Relaxed structures from a DFT study of Sr on Hf's site next to a vacancy of O in HfO2 (P21/c)

They can include metastable forms and reference structures, such as a clean host or a free molecule. Learned potentials proposed many of the starting structures, and made any amorphous part.

A periodic cell (Hf47O95Sr), relaxed in HSE06:
143
Lattice="-4.2463 10.3485 -5.2284 4.2463 10.3485 5.2284 11.134 -5.1742 -5.2284" pbc="T T T"
Hf 7.808 7.556 -8.91
O 6.164 6.486 -8.051
O 6.519 3.762 -7.879
O 6.687 9.113 -7.731
O 8.598 7.037 -7.099
O 3.395 6.883 -7.034
O 8.496 1.843 -6.931
Hf 5.058 2.78 -6.758
Hf -0.012 7.97 -6.75
Hf 5.164 7.911 -6.746
Sr 7.501 5.201 -6.382
Hf 7.336 0.205 -6.301
Hf 2.215 5.381 -6.324
Hf 2.241 10.547 -6.309
Hf 7.34 10.556 -6.313
O 9.084 -0.848 -6.048
O 3.899 4.283 -6.026
O 3.948 9.452 -6.031
O 9.092 9.534 -6.03
O -1.24 9.394 -5.938
O 10.913 -3.857 -5.378
O 5.751 1.263 -5.358
O 5.76 11.682 -5.361
O 10.951 1.304 -5.338
O 10.997 3.889 -5.264
O 0.641 6.502 -5.34
O 10.858 6.519 -5.304
O 0.647 11.665 -5.336
O 10.901 11.709 -5.33
O 5.705 6.546 -5.247
O 6.121 3.701 -5.074
O 1.12 9.015 -5.122
O 6.288 9.031 -5.116
O -2.141 11.26 -4.458
O 8.075 0.847 -4.412
O 2.941 6.019 -4.428
O 2.961 11.208 -4.425
O 8.09 11.251 -4.443
O 8.19 6.052 -4.273
Hf 4.699 4.957 -4.156
Hf 4.692 10.119 -4.158
Hf 9.792 -0.24 -4.13
Hf -0.453 10.148 -4.135
Hf 9.791 10.133 -4.131
Hf 9.79 15.306 -4.128
Hf 9.854 5.078 -3.944
Hf 12.019 2.348 -3.693
Hf 6.892 2.354 -3.707
Hf 1.826 7.546 -3.735
Hf 6.901 7.513 -3.706
Hf 12.046 7.587 -3.678
Hf 1.78 12.718 -3.708
Hf 6.873 12.723 -3.712
Hf 11.981 12.759 -3.684
O 8.641 3.461 -3.509
O 8.607 -1.708 -3.412
O 3.482 3.467 -3.392
O 3.506 8.626 -3.421
O 8.618 8.655 -3.392
O 3.489 13.797 -3.428
O -1.599 13.871 -3.444
O 8.491 13.865 -3.399
O -1.768 8.861 -3.137
O 5.334 1.249 -2.723
O 10.449 1.268 -2.742
O 0.203 6.425 -2.741
O 5.324 6.416 -2.687
O 0.205 11.602 -2.717
O 5.299 11.596 -2.733
O 10.495 11.555 -2.724
O 5.318 16.778 -2.72
O 10.502 6.464 -2.633
O 5.796 -1.258 -2.495
O 0.693 3.927 -2.506
O 5.82 3.912 -2.49
O 10.954 3.935 -2.49
O 0.702 9.065 -2.535
O 5.797 9.083 -2.501
O 10.943 9.073 -2.476
O 0.721 14.298 -2.501
O 5.775 14.265 -2.503
O 12.761 1.713 -1.854
O 2.541 1.679 -1.83
O 7.647 1.725 -1.804
O 2.504 6.881 -1.827
O 7.628 6.911 -1.777
O 12.805 6.888 -1.806
O 7.62 12.019 -1.839
O 2.498 12.057 -1.806
O 2.52 17.227 -1.82
Hf -0.771 7.8 -1.622
Hf -0.866 2.798 -1.519
Hf 4.252 2.793 -1.536
Hf 9.354 2.798 -1.541
Hf 4.23 7.968 -1.524
Hf 9.338 7.997 -1.496
Hf 4.227 13.143 -1.537
Hf -0.888 13.197 -1.542
Hf 1.329 0.215 -1.085
Hf 1.389 5.343 -1.065
Hf 6.457 5.392 -1.089
Hf 1.302 10.581 -1.096
Hf 6.435 10.552 -1.091
Hf 1.331 15.761 -1.066
Hf 11.609 5.407 -1.033
O 3.082 4.294 -0.793
O 8.193 4.321 -0.836
O 13.295 4.284 -0.783
O 2.983 9.442 -0.789
O 8.147 9.461 -0.77
O 3.04 14.648 -0.792
O 4.891 6.517 -0.103
O 10.002 6.514 -0.086
O 4.864 11.667 -0.125
O 0.25 3.841 0.111
O 5.384 3.836 0.113
O 10.472 3.844 0.1
O 5.331 9.02 0.11
O 10.489 9.017 0.121
O 0.263 14.224 0.143
O 5.357 14.173 0.101
O 0.257 19.377 0.092
O 7.194 6.046 0.81
O 2.109 6.074 0.796
O 12.319 6.063 0.805
O 2.022 11.201 0.799
O 7.199 11.234 0.782
O 2.119 16.463 0.837
Hf 3.837 4.975 1.096
Hf 8.915 4.967 1.083
Hf 3.773 10.141 1.081
Hf 8.916 10.142 1.089
Hf 3.802 15.289 1.057
Hf 6.019 7.553 1.532
Hf 11.145 7.557 1.55
Hf 6.035 12.719 1.526
O 2.555 8.666 1.81
O 7.711 8.665 1.847
O 2.628 13.808 1.806
O 4.446 6.452 2.515
O 4.451 11.613 2.482
O 4.895 9.099 2.712
Hf 3.349 7.985 3.696

A periodic cell (Hf47O95Sr, charge -1, net moment 1 μB), relaxed in HSE06:
143
Lattice="-4.2463 10.3485 -5.2284 4.2463 10.3485 5.2284 11.134 -5.1742 -5.2284" pbc="T T T"
Hf 7.8 7.559 -8.914
O 6.152 6.493 -8.066
O 6.529 3.76 -7.889
O 6.686 9.115 -7.735
O 8.579 7.065 -7.096
O 8.496 1.807 -6.962
O 3.392 6.883 -7.036
Hf 5.066 2.784 -6.765
Hf -0.012 7.975 -6.751
Hf 5.165 7.911 -6.748
Sr 7.513 5.2 -6.372
Hf 7.34 0.207 -6.313
Hf 2.211 5.385 -6.318
Hf 2.237 10.548 -6.308
Hf 7.346 10.56 -6.316
O 9.074 -0.865 -6.039
O 3.896 4.29 -6.032
O -1.214 9.434 -5.979
O 3.945 9.449 -6.028
O 9.1 9.538 -6.042
O 10.911 -3.853 -5.384
O 5.754 1.261 -5.363
O 5.76 11.677 -5.358
O 10.914 1.309 -5.333
O 0.632 6.507 -5.339
O 10.891 6.506 -5.33
O 0.65 11.673 -5.344
O 10.903 11.702 -5.334
O 5.688 6.549 -5.247
O 6.11 3.699 -5.073
O 1.116 9.015 -5.106
O 6.289 9.028 -5.122
O 8.07 0.845 -4.416
O 2.928 6.024 -4.419
O -2.154 11.242 -4.443
O 2.963 11.208 -4.425
O 8.086 11.241 -4.434
Hf 4.695 4.963 -4.16
O 8.179 6.049 -4.25
Hf 4.69 10.11 -4.158
Hf 9.793 -0.233 -4.13
Hf -0.457 10.143 -4.131
Hf 9.795 10.129 -4.138
Hf 9.79 15.306 -4.137
Hf 9.849 5 -4.038
Hf 6.888 2.35 -3.711
Hf 12.032 2.362 -3.697
Hf 1.792 7.54 -3.71
Hf 6.911 7.501 -3.713
Hf 12.039 7.566 -3.69
Hf 1.78 12.719 -3.712
Hf 6.874 12.719 -3.712
Hf 11.995 12.744 -3.689
O 8.645 3.431 -3.483
O -1.592 13.859 -3.462
O 8.602 -1.704 -3.41
O 3.485 3.465 -3.401
O 3.492 8.627 -3.417
O 8.62 8.652 -3.402
O 3.494 13.798 -3.43
O 8.494 13.864 -3.405
O -1.723 8.768 -3.253
O 5.33 1.249 -2.73
O 10.457 1.264 -2.735
O 0.185 6.445 -2.723
O 5.324 6.414 -2.689
O 10.494 6.443 -2.681
O 0.213 11.61 -2.73
O 5.304 11.594 -2.735
O 10.475 11.55 -2.726
O 5.32 16.778 -2.725
O 5.799 -1.257 -2.493
O 0.689 3.929 -2.504
O 5.82 3.913 -2.492
O 10.946 3.922 -2.484
O 0.681 9.089 -2.501
O 5.797 9.086 -2.507
O 10.947 9.07 -2.487
O 0.721 14.296 -2.511
O 5.778 14.267 -2.5
O 2.533 1.699 -1.822
O 7.644 1.716 -1.803
O 12.772 1.722 -1.826
O 2.505 6.893 -1.815
O 7.617 6.925 -1.764
O 12.798 6.882 -1.813
O 7.619 12.03 -1.833
O 2.508 12.065 -1.813
O 2.518 17.235 -1.813
Hf -0.884 13.185 -1.552
Hf -0.875 2.799 -1.524
Hf 4.245 2.804 -1.536
Hf 9.357 2.795 -1.539
Hf -0.823 7.921 -1.519
Hf 4.238 7.971 -1.531
Hf 9.347 7.983 -1.515
Hf 4.23 13.147 -1.533
Hf 1.332 0.218 -1.089
Hf 1.356 5.371 -1.076
Hf 6.46 5.393 -1.091
Hf 11.597 5.401 -1.062
Hf 6.445 10.55 -1.095
Hf 1.326 10.576 -1.087
Hf 1.334 15.751 -1.072
O 3.073 4.313 -0.812
O 8.187 4.314 -0.83
O 13.298 4.291 -0.793
O 3.035 9.469 -0.801
O 8.163 9.468 -0.786
O 3.049 14.652 -0.797
O 4.893 6.519 -0.105
O 9.999 6.504 -0.104
O 4.883 11.674 -0.126
O 0.246 3.847 0.109
O 5.377 3.841 0.107
O 10.471 3.84 0.103
O 0.172 9.003 0.091
O 5.357 9.018 0.109
O 10.489 9.004 0.116
O 0.259 14.21 0.132
O 5.357 14.182 0.109
O 0.259 19.376 0.081
O 7.193 6.036 0.815
O 2.097 6.069 0.792
O 12.313 6.059 0.794
O 2.066 11.221 0.798
O 7.202 11.225 0.789
O 2.099 16.427 0.824
Hf 3.826 4.978 1.083
Hf 8.918 4.963 1.081
Hf 3.792 10.139 1.08
Hf 8.922 10.136 1.082
Hf 3.797 15.306 1.079
Hf 6.023 7.55 1.53
Hf 11.15 7.551 1.542
Hf 6.035 12.723 1.523
O 7.727 8.646 1.829
O 2.597 8.654 1.813
O 2.623 13.811 1.81
O 4.449 6.448 2.51
O 4.458 11.613 2.481
O 4.922 9.101 2.711
Hf 3.358 7.985 3.698

A periodic cell (Hf47O95Sr, charge -2), relaxed in HSE06:
143
Lattice="-4.2463 10.3485 -5.2284 4.2463 10.3485 5.2284 11.134 -5.1742 -5.2284" pbc="T T T"
Hf 7.797 7.565 -8.917
O 6.139 6.502 -8.08
O 6.525 3.759 -7.899
O 6.683 9.12 -7.738
O 8.559 7.096 -7.091
O 8.488 1.789 -6.979
O 3.394 6.88 -7.044
Hf 5.069 2.787 -6.768
Hf 5.163 7.914 -6.752
Hf -0.012 7.978 -6.748
Sr 7.511 5.206 -6.38
Hf 7.341 0.21 -6.32
Hf 2.207 5.389 -6.319
Hf 2.231 10.549 -6.304
Hf 7.346 10.562 -6.315
O 9.066 -0.872 -6.036
O 3.892 4.292 -6.035
O -1.208 9.442 -5.982
O 3.939 9.444 -6.024
O 9.103 9.543 -6.045
O 10.914 -3.851 -5.387
O 5.752 1.26 -5.367
O 0.63 6.509 -5.353
O 5.759 11.674 -5.351
O 10.896 1.334 -5.332
O 10.923 6.539 -5.332
O 0.649 11.676 -5.344
O 10.907 11.702 -5.333
O 5.672 6.556 -5.248
O 6.098 3.699 -5.071
O 1.11 9.014 -5.095
O 6.289 9.028 -5.125
O 8.066 0.848 -4.418
O 2.926 6.03 -4.424
O -2.162 11.234 -4.43
O 2.962 11.207 -4.424
O 8.084 11.24 -4.43
Hf 4.689 4.967 -4.163
O 8.165 6.05 -4.249
Hf 4.685 10.103 -4.155
Hf 9.794 -0.221 -4.133
Hf 9.813 4.932 -4.112
Hf -0.463 10.136 -4.114
Hf 9.797 10.128 -4.139
Hf 9.786 15.307 -4.145
Hf 6.883 2.35 -3.712
Hf 12.041 2.364 -3.693
Hf 1.769 7.528 -3.692
Hf 6.912 7.495 -3.718
Hf 12.029 7.551 -3.696
Hf 1.777 12.718 -3.71
Hf 6.871 12.717 -3.711
Hf 12.002 12.734 -3.689
O -1.588 13.852 -3.474
O 8.596 -1.695 -3.41
O 8.625 3.426 -3.438
O 3.484 3.463 -3.404
O 3.488 8.627 -3.412
O 8.62 8.651 -3.408
O 3.494 13.795 -3.431
O 8.487 13.868 -3.406
O -1.712 8.732 -3.285
O 5.328 1.248 -2.733
O 10.456 1.261 -2.726
O 0.242 6.387 -2.746
O 5.326 6.412 -2.69
O 10.5 6.447 -2.697
O 0.213 11.616 -2.735
O 5.304 11.592 -2.734
O 10.461 11.551 -2.728
O 5.322 16.78 -2.732
O 5.799 -1.257 -2.49
O 0.692 3.895 -2.493
O 5.816 3.914 -2.49
O 10.944 3.904 -2.482
O 0.664 9.087 -2.483
O 5.8 9.089 -2.509
O 10.948 9.076 -2.492
O 0.719 14.294 -2.512
O 5.775 14.267 -2.498
O 2.536 1.696 -1.819
O 7.639 1.705 -1.799
O 12.781 1.718 -1.814
O 2.52 6.896 -1.806
O 7.615 6.927 -1.761
O 12.804 6.869 -1.82
O 7.619 12.035 -1.83
O 2.509 12.063 -1.816
O 2.519 17.237 -1.812
Hf -0.884 13.18 -1.55
Hf -0.88 2.798 -1.526
Hf 4.239 2.811 -1.534
Hf 9.357 2.796 -1.533
Hf 4.238 7.977 -1.533
Hf 9.357 7.969 -1.53
Hf 4.225 13.144 -1.531
Hf -0.907 8.043 -1.436
Hf 1.334 0.215 -1.088
Hf 1.331 5.393 -1.092
Hf 6.459 5.394 -1.091
Hf 11.585 5.397 -1.088
Hf 6.45 10.547 -1.095
Hf 1.315 10.569 -1.077
Hf 1.337 15.745 -1.072
O 3.066 4.321 -0.824
O 8.177 4.307 -0.816
O 13.297 4.29 -0.799
O 3.056 9.485 -0.807
O 8.171 9.467 -0.795
O 3.052 14.651 -0.806
O 4.896 6.521 -0.105
O 9.995 6.495 -0.113
O 4.893 11.677 -0.125
O 5.372 3.843 0.107
O 10.468 3.838 0.106
O 0.239 3.857 0.11
O 0.306 9.001 0.141
O 5.369 9.017 0.11
O 10.489 8.995 0.113
O 0.259 14.221 0.131
O 5.359 14.183 0.114
O 0.259 19.378 0.078
O 7.192 6.034 0.818
O 2.092 6.065 0.786
O 12.309 6.06 0.779
O 2.091 11.23 0.798
O 7.205 11.22 0.791
O 2.099 16.415 0.818
Hf 3.816 4.98 1.074
Hf 8.917 4.961 1.083
Hf 3.795 10.137 1.078
Hf 8.924 10.131 1.077
Hf 3.802 15.304 1.091
Hf 6.023 7.549 1.531
Hf 11.154 7.547 1.535
Hf 6.032 12.721 1.526
O 2.625 8.641 1.819
O 7.731 8.641 1.825
O 2.62 13.813 1.815
O 4.451 6.444 2.508
O 4.463 11.602 2.482
O 4.939 9.097 2.716
Hf 3.364 7.985 3.701

A periodic cell (Hf47O95Sr), relaxed in DD-r2SCAN (22% exact exchange):
143
Lattice="-4.2408 10.328 -5.2028 4.2408 10.328 5.2028 11.0645 -5.164 -5.2028" pbc="T T T"
Hf 7.74 7.546 -8.867
O 6.109 6.468 -8.005
O 6.466 3.759 -7.843
O 6.637 9.101 -7.701
O 3.344 6.892 -6.981
O 8.505 7.066 -7.033
O 8.418 1.863 -6.873
Hf 5.016 2.773 -6.725
Hf 5.125 7.889 -6.713
Hf -0.03 7.951 -6.718
Sr 7.481 5.174 -6.358
Hf 7.281 0.203 -6.27
Hf 2.185 5.368 -6.293
Hf 2.211 10.523 -6.279
Hf 7.286 10.533 -6.284
O 9.038 -0.821 -6.04
O 3.876 4.296 -6.017
O 3.926 9.454 -6.021
O 9.052 9.547 -6.024
O -1.24 9.393 -5.925
O 10.836 -3.847 -5.345
O 5.702 1.265 -5.327
O 10.874 1.303 -5.306
O 0.616 6.492 -5.309
O 10.772 6.504 -5.276
O 0.62 11.645 -5.305
O 5.709 11.661 -5.33
O 10.827 11.688 -5.298
O 10.943 3.88 -5.235
O 5.663 6.531 -5.223
O 6.084 3.694 -5.057
O 1.105 8.995 -5.101
O 6.248 9.01 -5.098
O 8.007 0.824 -4.371
O 2.901 5.988 -4.388
O -2.16 11.218 -4.414
O 2.918 11.166 -4.386
O 8.021 11.205 -4.401
O 8.117 6.013 -4.224
Hf 9.734 -0.234 -4.109
Hf 4.669 4.951 -4.14
Hf -0.46 10.132 -4.115
Hf 4.657 10.102 -4.139
Hf 9.732 10.118 -4.112
Hf 9.731 15.28 -4.107
Hf 9.795 5.068 -3.92
Hf 11.946 2.35 -3.677
Hf 6.847 2.354 -3.691
Hf 1.805 7.533 -3.717
Hf 6.855 7.502 -3.692
Hf 11.973 7.575 -3.66
Hf 1.757 12.697 -3.691
Hf 6.824 12.7 -3.693
Hf 11.91 12.738 -3.666
O 8.604 3.432 -3.509
O -1.58 13.813 -3.451
O 8.571 -1.726 -3.418
O 3.47 3.44 -3.395
O 3.493 8.589 -3.422
O 8.583 8.614 -3.398
O 3.475 13.751 -3.43
O 8.453 13.815 -3.405
O -1.766 8.838 -3.125
O 5.294 1.246 -2.706
O 10.383 1.266 -2.723
O 0.187 6.41 -2.723
O 5.283 6.403 -2.673
O 10.428 11.534 -2.706
O 0.185 11.577 -2.697
O 5.256 11.57 -2.714
O 5.278 16.743 -2.703
O 10.437 6.451 -2.614
O 5.766 -1.252 -2.488
O 0.688 3.921 -2.499
O 5.791 3.907 -2.485
O 10.9 3.929 -2.481
O 0.694 9.049 -2.525
O 5.768 9.068 -2.496
O 10.888 9.061 -2.47
O 5.744 14.24 -2.495
O 0.717 14.273 -2.495
O 2.508 1.697 -1.802
O 7.59 1.743 -1.777
O 12.676 1.735 -1.825
O 2.47 6.89 -1.799
O 12.721 6.898 -1.777
O 7.559 12.02 -1.81
O 2.463 12.054 -1.778
O 2.489 17.211 -1.796
O 7.568 6.924 -1.749
Hf -0.776 7.784 -1.607
Hf -0.866 2.79 -1.511
Hf 4.228 2.786 -1.529
Hf 9.305 2.789 -1.532
Hf 4.207 7.951 -1.518
Hf 9.289 7.979 -1.489
Hf 4.202 13.114 -1.529
Hf -0.887 13.169 -1.533
Hf 1.316 0.214 -1.079
Hf 1.377 5.331 -1.062
Hf 6.422 5.38 -1.088
Hf 6.398 10.529 -1.087
Hf 1.289 10.555 -1.09
Hf 1.319 15.728 -1.063
Hf 11.548 5.395 -1.027
O 8.167 4.337 -0.854
O 3.08 4.309 -0.81
O 13.244 4.3 -0.799
O 2.981 9.446 -0.804
O 8.121 9.467 -0.788
O 3.035 14.639 -0.805
O 4.86 6.507 -0.1
O 9.946 6.506 -0.081
O 4.831 11.647 -0.119
O 0.255 3.831 0.105
O 5.365 3.828 0.105
O 10.425 3.835 0.096
O 5.311 9.002 0.105
O 10.445 8.999 0.114
O 5.337 14.144 0.095
O 0.268 14.191 0.136
O 0.261 19.336 0.088
O 2.084 6.039 0.812
O 7.146 6.013 0.822
O 12.244 6.029 0.821
O 1.994 11.156 0.815
O 7.149 11.189 0.798
O 2.1 16.416 0.851
Hf 3.821 4.968 1.09
Hf 8.875 4.961 1.078
Hf 3.758 10.126 1.076
Hf 8.876 10.126 1.084
Hf 3.788 15.262 1.054
Hf 5.992 7.541 1.522
Hf 11.094 7.546 1.541
Hf 6.008 12.697 1.517
O 2.564 8.627 1.781
O 7.693 8.626 1.817
O 2.634 13.759 1.778
O 4.424 6.438 2.507
O 4.429 11.589 2.476
O 4.886 9.085 2.694
Hf 3.344 7.967 3.678

A periodic cell (Hf47O95Sr, charge -1, net moment 1 μB), relaxed in DD-r2SCAN (22% exact exchange):
143
Lattice="-4.2408 10.328 -5.2028 4.2408 10.328 5.2028 11.0645 -5.164 -5.2028" pbc="T T T"
Hf 7.732 7.549 -8.869
O 6.093 6.477 -8.018
O 6.475 3.757 -7.852
O 6.633 9.102 -7.703
O 3.34 6.89 -6.982
O 8.487 7.09 -7.029
O 8.415 1.826 -6.904
Hf 5.023 2.776 -6.729
Hf 5.121 7.892 -6.714
Hf -0.031 7.956 -6.717
Hf 7.282 0.205 -6.28
Sr 7.473 5.183 -6.345
Hf 2.179 5.373 -6.285
Hf 2.204 10.525 -6.276
Hf 7.29 10.536 -6.284
O 9.026 -0.838 -6.028
O 3.872 4.303 -6.019
O -1.213 9.437 -5.967
O 3.92 9.45 -6.015
O 9.057 9.549 -6.033
O 10.834 -3.843 -5.349
O 5.702 1.262 -5.329
O 10.837 1.31 -5.299
O 0.605 6.497 -5.306
O 10.809 6.493 -5.298
O 0.622 11.652 -5.31
O 5.708 11.656 -5.324
O 10.827 11.681 -5.3
O 5.642 6.537 -5.22
O 6.07 3.691 -5.052
O 1.1 8.994 -5.084
O 6.247 9.007 -5.101
O 8.001 0.823 -4.374
O 2.886 5.993 -4.377
O -2.176 11.197 -4.395
O 2.918 11.166 -4.384
O 8.015 11.195 -4.39
O 8.105 6.009 -4.2
Hf 9.733 -0.227 -4.108
Hf 4.662 4.956 -4.14
Hf -0.466 10.127 -4.11
Hf 4.654 10.093 -4.135
Hf 9.735 10.113 -4.116
Hf 9.73 15.279 -4.115
Hf 9.788 4.99 -4.015
Hf 6.84 2.349 -3.691
Hf 11.96 2.361 -3.676
Hf 1.769 7.528 -3.689
Hf 6.862 7.49 -3.695
Hf 11.965 7.554 -3.67
Hf 1.756 12.698 -3.692
Hf 6.824 12.696 -3.692
Hf 11.923 12.721 -3.67
O 8.606 3.402 -3.481
O -1.575 13.799 -3.467
O 8.562 -1.721 -3.412
O 3.47 3.438 -3.4
O 3.477 8.59 -3.415
O 8.583 8.611 -3.405
O 3.479 13.75 -3.43
O 8.455 13.814 -3.408
O -1.715 8.733 -3.251
O 5.288 1.246 -2.709
O 10.39 1.261 -2.713
O 0.169 6.43 -2.702
O 5.282 6.4 -2.672
O 10.427 6.429 -2.662
O 10.406 11.529 -2.705
O 0.193 11.585 -2.708
O 5.259 11.568 -2.713
O 5.278 16.743 -2.705
O 5.767 -1.252 -2.484
O 0.682 3.924 -2.494
O 5.789 3.908 -2.484
O 10.889 3.917 -2.475
O 0.673 9.073 -2.49
O 5.767 9.07 -2.499
O 10.89 9.057 -2.479
O 5.746 14.241 -2.491
O 0.715 14.27 -2.501
O 2.497 1.718 -1.791
O 7.584 1.733 -1.774
O 12.686 1.743 -1.794
O 2.471 6.901 -1.784
O 12.713 6.891 -1.783
O 7.557 12.03 -1.801
O 2.473 12.062 -1.783
O 2.485 17.221 -1.785
O 7.556 6.936 -1.733
Hf -0.876 2.792 -1.514
Hf 4.219 2.797 -1.526
Hf 9.306 2.786 -1.528
Hf -0.828 7.906 -1.504
Hf 4.213 7.953 -1.521
Hf 9.296 7.965 -1.506
Hf 4.204 13.119 -1.522
Hf -0.885 13.156 -1.54
Hf 1.318 0.215 -1.081
Hf 1.342 5.358 -1.07
Hf 6.423 5.38 -1.086
Hf 11.533 5.387 -1.054
Hf 6.406 10.526 -1.088
Hf 1.313 10.551 -1.08
Hf 1.321 15.717 -1.066
O 3.068 4.327 -0.825
O 8.158 4.328 -0.844
O 13.245 4.306 -0.808
O 3.032 9.472 -0.813
O 8.135 9.473 -0.802
O 3.044 14.644 -0.808
O 4.86 6.508 -0.099
O 9.942 6.495 -0.097
O 4.85 11.654 -0.117
O 0.249 3.837 0.106
O 5.356 3.832 0.103
O 10.423 3.831 0.1
O 0.182 8.986 0.091
O 5.335 8.998 0.106
O 10.443 8.986 0.111
O 0.262 14.178 0.127
O 5.335 14.152 0.106
O 0.262 19.335 0.079
O 2.072 6.032 0.811
O 7.143 6.003 0.83
O 12.238 6.026 0.81
O 2.04 11.177 0.815
O 7.151 11.181 0.808
O 2.076 16.375 0.841
Hf 3.809 4.97 1.08
Hf 8.876 4.957 1.079
Hf 3.776 10.123 1.077
Hf 8.88 10.119 1.078
Hf 3.782 15.279 1.077
Hf 5.994 7.538 1.523
Hf 11.097 7.54 1.535
Hf 6.006 12.701 1.518
O 2.605 8.615 1.788
O 7.708 8.606 1.801
O 2.627 13.762 1.785
O 4.426 6.433 2.504
O 4.434 11.589 2.477
O 4.911 9.086 2.696
Hf 3.352 7.967 3.683

A periodic cell (Hf47O95Sr, charge -2), relaxed in DD-r2SCAN (22% exact exchange):
143
Lattice="-4.2408 10.328 -5.2028 4.2408 10.328 5.2028 11.0645 -5.164 -5.2028" pbc="T T T"
Hf 7.728 7.556 -8.871
O 6.079 6.488 -8.032
O 6.472 3.756 -7.86
O 6.629 9.108 -7.705
O 3.34 6.888 -6.99
O 8.468 7.121 -7.024
O 8.408 1.807 -6.923
Hf 5.025 2.78 -6.732
Hf 5.117 7.898 -6.718
Hf -0.033 7.96 -6.713
Sr 7.462 5.197 -6.351
Hf 7.282 0.209 -6.287
Hf 2.175 5.378 -6.285
Hf 2.196 10.526 -6.271
Hf 7.289 10.539 -6.283
O 9.018 -0.845 -6.023
O 3.868 4.305 -6.022
O -1.207 9.447 -5.97
O 3.912 9.446 -6.009
O 9.058 9.555 -6.036
O 10.836 -3.839 -5.351
O 5.7 1.262 -5.332
O 10.819 1.334 -5.297
O 0.602 6.499 -5.318
O 10.842 6.527 -5.298
O 0.62 11.656 -5.309
O 5.706 11.654 -5.317
O 10.83 11.682 -5.299
O 5.624 6.546 -5.22
O 1.094 8.995 -5.073
O 6.245 9.009 -5.104
O 6.058 3.692 -5.049
O 7.997 0.829 -4.377
O 2.885 6 -4.382
O -2.186 11.189 -4.38
O 2.916 11.166 -4.381
O 8.012 11.196 -4.386
O 8.089 6.012 -4.2
Hf 9.734 -0.214 -4.111
Hf 9.753 4.924 -4.09
Hf 4.655 4.961 -4.141
Hf -0.472 10.121 -4.091
Hf 4.648 10.088 -4.132
Hf 9.736 10.114 -4.117
Hf 9.725 15.281 -4.123
Hf 6.834 2.35 -3.691
Hf 11.968 2.364 -3.671
Hf 1.745 7.519 -3.671
Hf 6.863 7.486 -3.699
Hf 11.955 7.541 -3.676
Hf 1.752 12.698 -3.689
Hf 6.82 12.695 -3.69
Hf 11.93 12.713 -3.669
O -1.572 13.792 -3.478
O 8.555 -1.709 -3.41
O 3.468 3.437 -3.402
O 8.586 3.396 -3.435
O 3.471 8.591 -3.409
O 8.581 8.612 -3.411
O 3.479 13.749 -3.43
O 8.448 13.819 -3.409
O -1.699 8.692 -3.286
O 5.284 1.246 -2.711
O 10.389 1.259 -2.704
O 0.22 6.378 -2.723
O 5.283 6.4 -2.672
O 10.431 6.434 -2.677
O 10.39 11.531 -2.707
O 0.194 11.592 -2.712
O 5.259 11.567 -2.712
O 5.278 16.746 -2.71
O 5.766 -1.251 -2.482
O 0.685 3.894 -2.484
O 5.784 3.91 -2.481
O 10.887 3.9 -2.473
O 0.66 9.073 -2.475
O 5.769 9.073 -2.5
O 10.89 9.064 -2.484
O 5.743 14.242 -2.488
O 0.712 14.269 -2.502
O 2.499 1.717 -1.787
O 7.579 1.724 -1.769
O 12.695 1.741 -1.781
O 2.484 6.905 -1.774
O 12.717 6.88 -1.788
O 7.556 12.035 -1.799
O 2.474 12.062 -1.785
O 2.484 17.226 -1.783
O 7.554 6.939 -1.73
Hf -0.881 2.792 -1.516
Hf 4.213 2.804 -1.522
Hf 9.305 2.789 -1.522
Hf 4.212 7.96 -1.522
Hf 9.305 7.952 -1.521
Hf 4.199 13.116 -1.519
Hf -0.885 13.152 -1.537
Hf -0.904 8.024 -1.427
Hf 1.32 0.214 -1.079
Hf 1.317 5.38 -1.083
Hf 6.421 5.382 -1.085
Hf 11.52 5.385 -1.08
Hf 1.301 10.546 -1.069
Hf 6.412 10.525 -1.088
Hf 1.323 15.712 -1.066
O 3.061 4.335 -0.835
O 8.147 4.322 -0.828
O 13.243 4.307 -0.813
O 3.051 9.488 -0.818
O 8.141 9.473 -0.809
O 3.047 14.645 -0.817
O 4.862 6.51 -0.098
O 9.937 6.487 -0.105
O 4.86 11.658 -0.115
O 0.242 3.848 0.108
O 5.351 3.835 0.103
O 10.421 3.831 0.103
O 0.313 8.981 0.137
O 5.346 8.998 0.107
O 10.442 8.978 0.108
O 0.261 14.19 0.126
O 5.337 14.155 0.111
O 0.261 19.338 0.076
O 2.066 6.029 0.808
O 7.142 6.003 0.834
O 12.234 6.029 0.796
O 2.065 11.188 0.817
O 7.154 11.178 0.81
O 2.074 16.363 0.834
Hf 3.8 4.972 1.073
Hf 8.875 4.956 1.081
Hf 3.779 10.122 1.076
Hf 8.882 10.115 1.074
Hf 3.786 15.279 1.089
Hf 5.993 7.538 1.524
Hf 11.099 7.537 1.529
Hf 6.003 12.7 1.521
O 2.632 8.603 1.793
O 7.712 8.603 1.798
O 2.625 13.765 1.79
O 4.428 6.43 2.504
O 4.439 11.579 2.479
O 4.927 9.084 2.7
Hf 3.358 7.968 3.686
